* RuPdSi4 (R-3m), Pd_i^0 defect, 24-atom cell, from the pure elements: PET-OMAD-S (machine-learned potential) (remark: doubtful: it relaxed to a cell whose proportions differ from the given one's by over 8%) formation enthalpy -0.45 eV